{"formula": "mono-F-terminated Si(100)-(2×1) (one F bonded to each dimer atom)", "case": "etch step (*Si)GeF3 + F2(g) → *SiF + GeF4(g) (F2 breaking the last Ge-Si back bond; once the site has reacted with 2 F2; Ge in place of the reacting Si atom), in-plane supercell area: 1.18 nm2", "xc": "r2SCAN+rVV10", "remark": "not checked against measurements", "adsorption energy of the unreacted molecule (negative = exothermic) [eV]": -0.13, "ΔE_rxn (separated reactants → separated products) [eV]": -6.17}
{"formula": "S-decorated O vacancy near the interface of amorphous SiO2 on amorphous InGaZnO4", "case": "1.3 Å deep in a-InGaZnO4, measured from interface 1", "xc": "HSE06 hybrid DFT", "remark": "one site in one model; a metastable level; the glass itself may hold the carrier; includes a wider rearrangement of the stack; this method missed its lab check", "+4/+3 trap level above the valence band edge of amorphous InGaZnO4 [eV]": 2.15, "+2/+1 trap level above the valence band edge of amorphous InGaZnO4 [eV]": 2.52}
{"formula": "antipolar Pbca phase of Hf0.5Zr0.5O2 with 12.5% of the cations replaced by Al, another 6.25% by Ce and 3.12% of the O atoms removed for charge compensation", "case": "fully relaxed Hf13Zr13Al4Ce2O62 supercell, one special quasi-random structure", "xc": "r2SCAN+rVV10", "effective coordination number of cerium": 6.8, "mean bond length of cerium atoms [Å]": 2.287, "effective coordination number of oxygen": 3.2, "mean bond length of oxygen atoms [Å]": 2.105}
{"formula": "single W-for-Ta substitution 4.2 Å under the terminating Si plane of TaSi2(10-12)", "xc": "BEEF-vdW on rescaled rev-vdW-DF2 geometries", "remark": "the same calculation in rev-vdW-DF2 missed its lab check on pure metals", "substitution energy of W for Ta relative to bulk W and bulk Ta [eV]": 0.58}
{"formula": "amorphous InGaZnO4 with a low mass density of 5.53 g cm⁻³", "case": "O atom (bonded to 2 In and 1 Ga; 3.27 Å from the defect) at an O vacancy holding one H (charge -1; as H on metal; the missing O was bonded to 1 In, 1 Ga and 2 Zn; nearest metals Ga at 1.9 Å, Zn at 2.0 Å, In at 2.2 Å, Zn at 2.7 Å and Ga at 3.5 Å)", "xc": "r2SCAN meta-GGA", "remark": "such values missed their lab check; a learned potential made the glass; it may ionize in a larger cell; metals trap two of the electrons, and in HSE06 such forms are almost never as stable as charge +1", "¹⁷O quadrupole coupling C_Q (eQV_zz/h) [MHz]": 4.68, "η (EFG)": 0.34}
{"formula": "amorphous Si3N4 with 4.3 NH2 and 4.3 NH per nm²", "case": "reaction [C4H10O3Si]H* + HfCl4 → [C4H10O3Si]HfCl3* + HCl at a full inhibitor layer of butyltrihydroxysilane (bound by Si(nBu)(OH)3 + NH2* → SiC4H11O3* + NH3; 3.4 per nm²), less one molecule per cell,, 1.16 nm² cell", "xc": "HSE06-D3(BJ)//r2SCAN+rVV10", "remark": "not checked against measurements; its edge-sharing tetrahedra may be unusually reactive; one patch of a glass that a learned potential made; the reference layer relaxed to a lower form; the slab has a lower form", "final-state energy with products adsorbed, relative to reactants at infinite separation [eV]": -0.93, "ΔE_rxn (separated reactants → separated products) [eV]": -0.60}
{"formula": "anatase-type TiO2", "case": "(101) epilayer, in-plane biaxial strain +2%, space group C2/m, anatase prototype axes, monodomain, strain clamped, T = 0 K", "xc": "r2SCAN+rVV10 with PBEsol's Born charges and ε∞", "remark": "this method missed its lab check", "mean zero-frequency dielectric permittivity ε(0)": 57.8, "out-of-plane ε(0)": 46.6, "εs along a": 51.6, "static relative permittivity along the b axis": 93.2, "static dielectric tensor component εcc": 28.6}
{"formula": "single gas-phase pair of neutral Be and Pd atoms", "case": "lowest state found, head-on (180° c.m. scattering), c.m. energies", "xc": "scalar-relativistic PBE0", "remark": "not checked against measurements", "minimum approach distance at an energy of 1 eV [Å]": 1.419, "minimum approach distance at an energy of 3 eV [Å]": 1.337, "minimum approach distance at an energy of 10 eV [Å]": 1.179, "minimum approach distance at an energy of 30 eV [Å]": 0.989, "minimum approach distance at an energy of 100 eV [Å]": 0.762, "minimum approach distance at an energy of 300 eV [Å]": 0.549}
{"formula": "LaRuSi3 (lanthanum ruthenium silicide)", "sg": "I4mm", "case": "geometry optimized at the r²SCAN level", "xc": "r2SCAN with spin–orbit coupling + Boltzmann transport with a constant relaxation time", "remark": "the same calculation in r2SCAN missed its lab check on Hall coefficients for a constant mean free path", "low-field Hall coefficient R0 for H ∥ a at T = 295 K [×10⁻¹⁰ m³/C]": 1.20, "RH (ordinary, B → 0, B ∥ c, T = 295 K, negative if electron-like) [×10⁻¹⁰ m³/C]": 1.69, "ordinary Hall coefficient R0 in the weak-field limit at 295 K, averaged over directions (negative for electron-like carriers) [×10⁻¹⁰ m³/C]": 1.36}
{"formula": "gaseous GaC7H17O2 in the saturated vapor over solid Ga2(mmp)2(Me)4", "case": "molecular solid, space group: P21/c, formula units per primitive cell: 2, packing: hypothetical, from the In analog", "xc": "r2SCAN+rVV10//rev-vdW-DF2", "remark": "the same calculation in rev-vdW-DF2 missed its lab check on differences between like compounds; melting and decomposition are ignored", "gas-phase mole fraction at the 1 Torr saturation temperature": 0.0036}
{"formula": "gas-phase fragmentation of Fe(OH) into atomic iron and OH", "xc": "r2SCAN-D4//ωB97X-D3(BJ)", "remark": "not checked against measurements; a ground state's spin is unsure", "bond cleavage energy at 0 K [eV]": 3.75}
{"formula": "the Σ5 (310)[001] symmetric tilt grain boundary in CsCl-type NiAl", "xc": "DFT (PBEsol)", "remark": "not checked against measurements", "excess energy of the grain boundary per unit area [J/m²]": 1.160}
{"formula": "interstitial O at the (112)[1-10] symmetric tilt grain boundary in θ-CuAl2", "case": "one solute atom per 0.83 nm²", "xc": "r2SCAN meta-GGA", "remark": "not checked against measurements; the fracture surfaces are metastable", "Rice-Wang ΔW_sep per solute, no solute migration to a better surface site after cleavage (< 0 embrittling) [eV]": 0.12, "ΔW_sep (solute at its as-cleaved surface site) [J/m²]": 0.02, "segregation energy to the free surface from an interstitial site in bulk CuAl2, solute left where cleavage leaves it (negative if bound) [eV]": -0.08}
{"formula": "caesium graphite", "sg": "P6/mmm", "case": "geometry optimized at the r²SCAN level", "xc": "r2SCAN meta-GGA", "average carrier speed at the Fermi level [×10⁵ m/s]": 6.86}
{"formula": "amorphous multicomponent oxide with In, Ga and Zn cations in a mole ratio of 2:2:1", "case": "O atom (bonded to 2 Ga and 1 Zn at 1.86 to 2.01 Å) (the higher in coupling of 2 such), pristine, quenched model 1", "xc": "r2SCAN with semicore states", "remark": "such values missed their lab check; a learned potential made the glass", "¹⁷O quadrupole coupling C_Q (eQV_zz/h) [MHz]": 6.12}
{"formula": "CH3CH2CHC* → CH3CHCHC* + H* on Ru(10-15)", "xc": "harmonic transition-state theory on optB88-vdW//rev-vdW-DF2", "remark": "the same calculation in rev-vdW-DF2 missed its lab check on barriers", "log10 of the forward rate constant in s⁻¹ at 200 °C": 11.9, "log10 of the forward rate constant in s⁻¹ at 300 °C": 12.0, "log10 of the forward rate constant in s⁻¹ at 400 °C": 12.1, "log10(k_rev/s⁻¹) at 300 °C, per site at unit coverages": 6.3}